Simulation summary

1. La2ZrPd9 (space group #123): r2SCAN plasma energy 3.9 eV, root mean square Fermi speed 0.65 ×10⁶ m/s, states of both spins at Fermi level 0.24 per eV per atom, electron phonon coupling lambda 0.13, transport electron phonon coupling 0.14, phonon energy below which half of the transport coupling lies 14 meV
2. Zr2B (space group #166): r2SCAN plasma energy (a) 4.2 eV, plasma energy (c) 2.5 eV
3. CaSc2Pd3 (space group #123): r2SCAN plasma energy 5.6 eV, root mean square Fermi speed 0.64 ×10⁶ m/s, coupling weighted logarithmic mean phonon energy 12 meV, coupling weighted root mean square phonon energy 16 meV, lambda times mean square phonon energy 67 meV², phonon energy below which half of lambda lies 11 meV
4. Sr3Pd7B2 (space group #166): r2SCAN plasma energy (a) 2.2 eV, plasma energy (c) 3.6 eV
5. Sr2ZnSn3 (space group #194): PBEsol + SOC plasma energy 1.5 eV, root mean square Fermi speed 0.43 ×10⁶ m/s, states of both spins at Fermi level 0.14 per eV per atom, electron phonon coupling lambda 0.17, transport electron phonon coupling 0.17, phonon energy below which half of the transport coupling lies 8.7 meV
6. DyZn12 (space group #139): r2SCAN plasma energy 5.9 eV, root mean square Fermi speed 1.08 ×10⁶ m/s, coupling weighted logarithmic mean phonon energy 13 meV, coupling weighted root mean square phonon energy 15 meV, lambda times mean square phonon energy 65 meV², phonon energy below which half of lambda lies 12 meV
7. Sc3IrZn3Ge2 (space group #189): r2SCAN plasma energy 3.2 eV, root mean square Fermi speed 0.36 ×10⁶ m/s, states of both spins at Fermi level 0.49 per eV per atom, electron phonon coupling lambda 0.46, transport electron phonon coupling 0.48, phonon energy below which half of the transport coupling lies 15 meV
8. Zr5AlSn3 (space group #193): r2SCAN plasma energy 2.8 eV, root mean square Fermi speed 0.31 ×10⁶ m/s, states of both spins at Fermi level 0.67 per eV per atom, electron phonon coupling lambda 0.48, transport electron phonon coupling 0.49, phonon energy below which half of the transport coupling lies 15 meV
9. BaSrCuGeSi2 (space group #69): r2SCAN plasma energy (a) 1.8 eV, plasma energy (b) 1.2 eV, plasma energy (c) 1.8 eV
10. BaPdIn6 (space group #123): r2SCAN plasma energy (a) 5.8 eV, plasma energy (c) 3.5 eV
11. SmAu2Si2 (space group #139): r2SCAN plasma energy 5.2 eV, root mean square Fermi speed 0.90 ×10⁶ m/s, coupling weighted logarithmic mean phonon energy 12 meV, coupling weighted root mean square phonon energy 20 meV, lambda times mean square phonon energy 140 meV², phonon energy below which half of lambda lies 11 meV
12. Nb3Ru5B2 (space group P4/mbm): r2SCAN plasma energy 2.7 eV, root mean square Fermi speed 0.43 ×10⁶ m/s, states of both spins at Fermi level 0.20 per eV per atom, electron phonon coupling lambda 0.51, transport electron phonon coupling 0.88, phonon energy below which half of the transport coupling lies 12 meV
13. TiMnCo2 (space group #123): PBEsol plasma energy (carriers by spin, majority) 2.6 eV, states at Fermi level (carriers by spin, majority) 0.28 per eV per atom, electron phonon coupling lambda (carriers by spin, majority) 0.19, transport electron phonon coupling (carriers by spin, majority) 0.20, plasma energy (carriers by spin, minority) 2.3 eV, states at Fermi level (carriers by spin, minority) 0.11 per eV per atom
14. YPtAs (space group #194): r2SCAN plasma energy (a) 2.8 eV, plasma energy (c) 3.5 eV
15. ordered W0.5Mo0.5 (space group #65): PBEsol + SOC plasma energy 7.8 eV, root mean square Fermi speed 0.85 ×10⁶ m/s, states of both spins at Fermi level 0.49 per eV per atom, electron phonon coupling lambda 0.34, transport electron phonon coupling 0.32, phonon energy below which half of the transport coupling lies 22 meV
16. Sc2Rh3In (space group #164): r2SCAN plasma energy 2.2 eV, root mean square Fermi speed 0.40 ×10⁶ m/s, states of both spins at Fermi level 0.18 per eV per atom, electron phonon coupling lambda 0.07, transport electron phonon coupling 0.07, phonon energy below which half of the transport coupling lies 18 meV
17. Ti4N3 (space group #166): r2SCAN plasma energy 3.6 eV, root mean square Fermi speed 0.34 ×10⁶ m/s, states of both spins at Fermi level 0.45 per eV per atom, electron phonon coupling lambda 0.50, transport electron phonon coupling 0.57, phonon energy below which half of the transport coupling lies 33 meV
18. LaZn5 (space group #191): r2SCAN plasma energy 4.3 eV, root mean square Fermi speed 0.60 ×10⁶ m/s, coupling weighted logarithmic mean phonon energy 10 meV, coupling weighted root mean square phonon energy 13 meV, lambda times mean square phonon energy 88 meV², phonon energy below which half of lambda lies 11 meV
19. SrPdIn4 (space group Cmcm): r2SCAN plasma energy 5.0 eV, root mean square Fermi speed 0.81 ×10⁶ m/s, states of both spins at Fermi level 0.36 per eV per atom, electron phonon coupling lambda 0.43, transport electron phonon coupling 0.43, phonon energy below which half of the transport coupling lies 8.7 meV
20. LaSn2 (space group #65): r2SCAN plasma energy 4.2 eV, root mean square Fermi speed 0.64 ×10⁶ m/s, states of both spins at Fermi level 0.48 per eV per atom, electron phonon coupling lambda 0.53, transport electron phonon coupling 0.56, phonon energy below which half of the transport coupling lies 8.5 meV
21. CrB-type NbB (space group Cmcm): r2SCAN plasma energy 4.9 eV, root mean square Fermi speed 0.68 ×10⁶ m/s, states of both spins at Fermi level 0.23 per eV per atom, electron phonon coupling lambda 0.25, transport electron phonon coupling 0.25, phonon energy below which half of the transport coupling lies 30 meV
22. A7 P (space group #166): r2SCAN plasma energy 3.2 eV, root mean square Fermi speed 0.67 ×10⁶ m/s, coupling weighted logarithmic mean phonon energy 21 meV, coupling weighted root mean square phonon energy 28 meV, lambda times mean square phonon energy 370 meV², phonon energy below which half of lambda lies 22 meV
23. ScAu2 (space group #139): PBEsol + SOC plasma energy (a) 4.7 eV, plasma energy (c) 3.7 eV
24. ThNi2B2C (space group #139): r2SCAN plasma energy 5.3 eV, root mean square Fermi speed 0.48 ×10⁶ m/s, coupling weighted logarithmic mean phonon energy 21 meV, coupling weighted root mean square phonon energy 34 meV, lambda times mean square phonon energy 920 meV², phonon energy below which half of lambda lies 20 meV
25. YNiC (space group #131): r2SCAN plasma energy 3.7 eV, root mean square Fermi speed 0.46 ×10⁶ m/s, states of both spins at Fermi level 0.37 per eV per atom, electron phonon coupling lambda 0.12, transport electron phonon coupling 0.12, phonon energy below which half of the transport coupling lies 22 meV
26. PrNiGe2 (space group #63): r2SCAN plasma energy (a) 4.8 eV, plasma energy (b) 3.6 eV, plasma energy (c) 4.9 eV
27. SrAu2Si2 (space group I4/mmm): PBEsol + SOC plasma energy 5.4 eV, root mean square Fermi speed 0.84 ×10⁶ m/s, states of both spins at Fermi level 0.31 per eV per atom, electron phonon coupling lambda 0.44, transport electron phonon coupling 0.45, phonon energy below which half of the transport coupling lies 8.0 meV
28. ordered Hf0.5Zr0.5C (space group #123): PBEsol + SOC plasma energy 3.1 eV, root mean square Fermi speed 0.61 ×10⁶ m/s, states of both spins at Fermi level 0.13 per eV per atom, electron phonon coupling lambda 0.16, transport electron phonon coupling 0.19, phonon energy below which half of the transport coupling lies 58 meV
29. Ta4Nb4Ru (space group I4/mmm): r2SCAN plasma energy (a) 4.8 eV, plasma energy (c) 7.1 eV
30. maslovite (BiPtTe): r2SCAN plasma energy 3.9 eV, root mean square Fermi speed 0.56 ×10⁶ m/s, states of both spins at Fermi level 0.46 per eV per atom, electron phonon coupling lambda 0.44, transport electron phonon coupling 0.44, phonon energy below which half of the transport coupling lies 8.5 meV
31. TaNi2 (space group #139): r2SCAN plasma energy 4.3 eV, root mean square Fermi speed 0.48 ×10⁶ m/s, coupling weighted logarithmic mean phonon energy 15 meV, coupling weighted root mean square phonon energy 18 meV, lambda times mean square phonon energy 110 meV², phonon energy below which half of lambda lies 18 meV
32. Ti4GeC3 MAX phase: r2SCAN plasma energy 3.8 eV, root mean square Fermi speed 0.46 ×10⁶ m/s, coupling weighted logarithmic mean phonon energy 34 meV, coupling weighted root mean square phonon energy 46 meV, lambda times mean square phonon energy 610 meV², phonon energy below which half of lambda lies 35 meV